| Formula | Space group | Theory | Bulk modulus B [GPa] |
|---|---|---|---|
| ZnRu3Mn2 | No. 164 | PET-OMat-S (machine-learned potential) | 195 |
| Zn2CuRu | No. 123 | PET-OMAD-S (machine-learned potential) | 168 |
| FeBa4 | No. 221 | PBEsol | 8 |
| TiGa2InP4 | No. 111 | PET-OMat-S (machine-learned potential) | 66 |
| Cu5AgNi2 | I4/mmm | SevenNet-l3i5 (machine-learned potential) | 157 |
| In4Al2Sr3 | No. 12 | PET-OMat-S (machine-learned potential) | 36 |
| NbRhNi2 | P4/mmm | HSE06 | 247 |
| NdScOS2 | P4/nmm | MACE-MPA-0 (machine-learned potential) | 80 |